First-principles data

* O-vacancy complex with 2 N in place of 2 neighboring O, near the interface between amorphous Al2O3 and the amorphous InGaZnO4 beneath it, 1.5 Å into the amorphous InGaZnO4 from interface 1: HISS (remark: one site in one model; a nearby site is lower; a lower state of another sort isn't counted; a lower structure may be missing; not checked against measurements) passivation reaction energy (exothermic negative), chemical potentials from N2 and O2 molecules, Fermi level at midgap of amorphous InGaZnO4 7.73 eV
* O-vacancy complex with 2 N in place of 2 neighboring O, near the interface between amorphous Al2O3 and the amorphous InGa3Zn2O8 beneath it, 0.7 Å into the amorphous Al2O3 from interface 1: HISS (remark: one site in one model; a lower structure may be missing; not checked against measurements) passivation reaction energy (exothermic negative), chemical potentials from N2 and O2 molecules, Fermi level at midgap of amorphous InGa3Zn2O8 8.85 eV